Calculated properties

At the r2SCAN+U level, EuCo2P2 in I4/mmm shows a mean combined spin moment of each Eu atom and the polarization it induces of 7.09 Bohr magnetons and a mean combined spin moment of each Co atom and the polarization it induces of 0.59 Bohr magnetons.

According to DFT (r2SCAN), ZrIn2 in Cmmm has a DOS(EF) of 0.35 per eV per atom.

At the DFT (r2SCAN) level, VMo2 in I4/mmm shows a V 3d PDOS at EF (states/eV/V atom) of 0.55 and a Mo 4d PDOS at EF (states/eV/Mo atom) of 0.31.

At the DFT (r2SCAN) level, YSc2Zr in Amm2 shows a volume-specific absorption cross-section σ_abs/V of a small sphere in H₂O (400–700 nm) of 16 μm²/μm³ and a volume-specific absorption cross-section σ_abs/V of a small sphere in H₂O (700–1350 nm) of 4.9 μm²/μm³.

According to DFT (r2SCAN), Ba2MgPt2 in Immm has a C44 of 16.0 GPa, a C55 of 16.2 GPa and a C66 of 23.5 GPa.

At the DFT (r2SCAN) level, Sr4Ag3Al in Pmm2 shows an ε1 at 633 nm of -7.2 and an imaginary part of the dielectric constant at a wavelength of 633 nm of 9.6.

At the r2SCAN+rVV10 level, C3H8Cl5N2NaO2Os in P-1 shows an avg. Bader vol. (Cl) of 29.3 Å3.

At the DFT (r2SCAN) level, the 193Ir Mössbauer spectrum of Zr6IrAl2 in P-62m shows a chemical isomer shift of Ir relative to iridium metal of 2.66 mm/s.

According to DFT (r2SCAN), Mg2PdIn8 in P4/mmm has an absorptive part of the interband relative permittivity at 0.5 eV of 192, an absorptive part of the interband relative permittivity at 0.75 eV of 106, an absorptive part of the interband relative permittivity at 1 eV of 55, an absorptive part of the interband relative permittivity at 1.25 eV of 48, an absorptive part of the interband relative permittivity at 1.5 eV of 41 and an absorptive part of the interband relative permittivity at 2 eV of 19.

At the DFT (r2SCAN) level, Hf4Ir3Cu in Pmm2 shows a DOS(EF) of 0.54 per eV per atom.

According to DFT (r2SCAN), Li2PbTeO6 in R3 has a CBM effective mass of 0.50 m0.

According to DFT (r2SCAN), 2H delafossite CuInO2 has a minimum copper–oxygen bond distance d_min of 1.83 Å and a minimum indium–oxygen bond distance d_min of 2.18 Å.

At the DFT (r2SCAN) level, Sr2NiPt3Si4 in P-4m2 shows a formation energy per atom of -0.9 eV per atom.

At the r2SCAN+rVV10 level, K2US3 in C2/m shows a DOS(EF) of 0.14 per eV per atom.

At the r2SCAN+rVV10 level, BeGa2I4 in Cm shows an energy separation between the two highest valence bands of 0.37 eV.

According to r2SCAN with spin–orbit coupling, (NO2)SbF6 in Cmmm has an energy separation of the spin-split valence bands of 0.00 meV, a spin-splitting parameter α of the valence band of 0.00 eV Å, a magnitude of the conduction-band spin splitting of 0.00 meV and a linear spin-splitting coefficient of the conduction band of 0.00 eV Å.

At the r2SCAN+rVV10 level, FeVSe2 in P21/c shows a mean Bader charge on iron atoms of 0.51 e, a mean Bader charge on vanadium atoms of 1.19 e and a mean Bader charge on selenium atoms of -0.85 e.

According to DFT (r2SCAN), Na4Pd3IrO8 in C2/m has an avg. Bader vol. (Na) of 8.0 Å3, an avg. Bader vol. (Pd) of 15.5 Å3, an avg. Bader vol. (Ir) of 12.2 Å3 and an avg. Bader vol. (O) of 12.5 Å3.

At the DFT (r2SCAN) level, MgAgAu2Zn in P21/m shows a Drude plasma frequency of 6.47 eV, a square root of the mean-square Fermi velocity of 10.6 ×10⁵ m/s, a product of resistivity and mean free path of 13.0 ×10⁻¹⁶ Ω m², a lowest free-carrier plasma energy of 5.72 eV, an ωp,max of 6.85 eV and a product of bulk resistivity and mean free path (ρ0λ) along the optimal axis of 11.8 ×10⁻¹⁶ Ω m².

At the r2SCAN+rVV10 level, 1T-TiTe2 in P-3m1 shows a reflectance at 450 nm of 37 %, a reflectance at 550 nm of 36 %, a reflectance at 633 nm of 33 % and a reflectance at 650 nm of 35 %.

At the r2SCAN+rVV10 level, Cs3Sb2Br9 in P-3m1 shows a CBM effective mass of 0.43 m0.

According to DFT (r2SCAN), Rb2CdPu3O12 in P1 has a hole effective mass at 16° from the a* axis of 11 m0 and a [01−1] hole mass of 31 m0.

According to DFT (r2SCAN), SmCo4B in P6/mmm has a bulk modulus B of 162 GPa.

According to r2SCAN+rVV10, FrHPo in Amm2 has a N(EF) including spin-orbit coupling of 0.56 per eV per atom.

At the DFT (r2SCAN) level, Y4InSnC2 in P-6m2 shows a formation energy per atom of -0.6 eV per atom.

According to DFT (r2SCAN), NiPt2Ag in R-3m has a Ni 3d PDOS at EF (states/eV/Ni atom) of 0.87, a Pt 5d PDOS at EF (states/eV/Pt atom) of 0.64 and an Ag 4d PDOS at EF (states/eV/Ag atom) of 0.061.

According to DFT (r2SCAN), Fr2K(CO3)2 in C2/m has an unscreened Drude plasma frequency ħω_p of 0.36 eV, a smallest principal Drude plasma energy ħω_p of 0.28 eV, a lowest plasmon excitation energy of 0.29 eV, an interband threshold energy Eib of 1.34 eV, an extent of the optically clear region above the plasmon energy of 1.05 eV and a solar absorptivity of the opaque material of 92 %.

At the DFT (r2SCAN) level, Ni7Sn2GeAs2 in I4/mmm shows an absorptive part of the interband relative permittivity at 3 eV of 11 and an absorptive part of the interband relative permittivity at 5 eV of 7.0.

According to DFT (r2SCAN), SrNiIrSn2 in I-4m2 has a resistivity–mean free path product along the worst axis of 18.9 ×10⁻¹⁶ Ω m².

At the DFT (r2SCAN) level, Ta4BS5 in C2/m shows a perceptual lightness L* of 73, a colour parameter a* of -1, a color parameter b* of -3 and a CIE 1976 a,b chroma of 3.

According to hybrid DFT (HSE06), CuHgPuO5 in C2/c has a computed bandgap energy of 2.4 eV.

At the DFT (r2SCAN) level, Y3Pd7P4 in C2/m shows an ε1 at 633 nm of 5.0 and an imaginary part of the dielectric constant at a wavelength of 633 nm of 14.